{"compound": "cyclo[C(CC)CHCHC(CO)CHCH] adsorbed on Ru(10-11)", "method": "optB88-vdW//rev-vdW-DF2", "remark": "the same calculation in rev-vdW-DF2 missed its lab check", "formation energy (against CH4(g), H2O(g) and H2(g)) [eV]": 8.05}